Computed values

Fe adatom on Co(0001) by RPBE → shortest distance to an Co atom at the most stable adsorption site 2.32 Å, had at the global-minimum site (zero at the clean surface's outermost atom) 1.79 Å, QTAIM (Bader) charge at the minimum-energy site 0.25 e, abs(ms) of the adatom from Hirshfeld partitioning, lowest-energy adsorption site 3.24 Bohr magnetons, ΔE_hcp-fcc -0.080 eV